Simulation summary

L10 NiCu [P4/mmm] by WC -> average band velocity magnitude at EF 2.875 10⁵ m/s
PbSe [Pm-3m] by DFT-LDA -> average band velocity magnitude at EF 4.767 10⁵ m/s
Mo-Co-Al compound Mo2CoAl [F-43m], on the lattice of Cr2CoAl by PW91 -> average band velocity magnitude at EF 3.103 10⁵ m/s, max. atomic spin moment ms 0.000 μ_B
Ag-In compound Ag3In [P-3m1], -1.2% biaxial strain in the (0001) plane by GGA-PBEsol (remark: doubtful) -> average band velocity magnitude at EF 12.16 10⁵ m/s
GaC (gallium carbide) [P63/mmc] by BLYP (remark: doubtful) -> average band velocity magnitude at EF 6.588 10⁵ m/s
GaInNSb [R3m] by rev-vdW-DF2 (remark: doubtful) -> average band velocity magnitude at EF 10.21 10⁵ m/s
Au-Ag-In compound AuAg2In [P-6m2] by GGA-PBEsol (remark: doubtful) -> average band velocity magnitude at EF 10.93 10⁵ m/s
Ti-Co-Be compound TiCo2Be [Fm-3m] by GGA-PBEsol -> average band velocity magnitude at EF 3.186 10⁵ m/s
Mn-Co-Pt-Ni compound MnCoPtNi [Pmmm] by GGA-PBEsol -> average band velocity magnitude at EF 2.567 10⁵ m/s, max. atomic spin moment ms 2.834 μ_B
Pt-Zn compound PtZn [P63/mmc], on the lattice of PtSn by GGA-PBE -> average band velocity magnitude at EF 4.750 10⁵ m/s
YbSi [Cmcm], +1.6% uniaxial strain along [100] by r2SCAN+D3(BJ) (remark: doubtful) -> average band velocity magnitude at EF 3.642 10⁵ m/s
cupric iodide [P4/mmm] by r2SCAN meta-GGA -> average band velocity magnitude at EF 6.320 10⁵ m/s
Pt2CuIn [P4/mmm], -2% uniaxial strain along [100] by GGA-PBE (remark: doubtful) -> average band velocity magnitude at EF 5.809 10⁵ m/s
titanium monosilicide [P4/nmm] by r2SCAN meta-GGA (remark: doubtful) -> average band velocity magnitude at EF 2.911 10⁵ m/s
L12 PdCu3 [Pm-3m], +2% biaxial strain in the (001) plane by r2SCAN meta-GGA (remark: doubtful) -> average band velocity magnitude at EF 7.520 10⁵ m/s
Au-Ni-Pd-Sn compound AuNiPdSn [P3m1] by GGA-PBEsol -> average band velocity magnitude at EF 3.838 10⁵ m/s
ordered Hf0.5Ti0.5N [P-6m2] by GGA-PBE (remark: doubtful) -> average band velocity magnitude at EF 4.036 10⁵ m/s
PbTiCSn [Pmm2] by GGA-PBEsol (remark: doubtful) -> average band velocity magnitude at EF 3.895 10⁵ m/s
Li2InSb [P4/mmm], +2.4% biaxial strain in the (001) plane by revPBE (remark: doubtful) -> average band velocity magnitude at EF 9.140 10⁵ m/s
CrFeSeTe [P3m1] by DFT-LDA -> average band velocity magnitude at EF 2.871 10⁵ m/s, max. atomic spin moment ms 2.922 μ_B
PdPtPI [P3m1] by LAK (remark: doubtful) -> average band velocity magnitude at EF 3.045 10⁵ m/s
InNaO [P4/mmm] by PBEsol+SOC (remark: doubtful) -> average band velocity magnitude at EF 5.863 10⁵ m/s
iron(II) chloride [Fm-3m] by GGA-PBEsol (remark: not the ground state) -> average band velocity magnitude at EF 0.479 10⁵ m/s, spin polarization near EF -100 %, max. atomic spin moment ms 3.417 μ_B [observed: FeCl2 (hexagonal, R-3m): ordered moment = 4.4 μB (for Fe, neutron diffraction)]
magnesium metal [Im-3m] by revPBE (remark: doubtful) -> average band velocity magnitude at EF 11.15 10⁵ m/s
W-Al compound WAl [Cmmm] by rev-vdW-DF2 (remark: doubtful) -> average band velocity magnitude at EF 6.916 10⁵ m/s
4H-elemental silver by PBE+SOC (remark: doubtful) -> average band velocity magnitude at EF 13.59 10⁵ m/s
CsCl-type AuMg by MS2 (remark: doubtful) -> average band velocity magnitude at EF 13.48 10⁵ m/s
L11 PtCu [R-3m], +0.5% biaxial strain in the (0001) plane by r2SCAN meta-GGA -> average band velocity magnitude at EF 7.907 10⁵ m/s, strain energy 0.564 meV/atom, mean in-plane stress (negative in compression) 1.850 GPa
MnNi3 [Pm-3m] by DFT-LDA -> average band velocity magnitude at EF 1.915 10⁵ m/s, spin polarization near EF 22.41 %, max. atomic spin moment ms 2.710 μ_B [observed: ordered moment = 3.18 μB (powder, for Mn, ordered, W = 0.905, neutron diffraction)]
hafnium mononitride [P63/mmc] by RPBE (remark: doubtful) -> average band velocity magnitude at EF 4.950 10⁵ m/s
auricupride (Cu3Au) by DFT-LDA (remark: doubtful) -> average band velocity magnitude at EF 9.022 10⁵ m/s
EuGeN2 [P3m1], -1.2% uniaxial strain along [1-100] by GGA-PBEsol -> average band velocity magnitude at EF 0.948 10⁵ m/s, max. atomic spin moment ms 6.388 μ_B, strain energy 0.305 meV/atom, axial stress under uniaxial loading (tensile positive) -0.571 GPa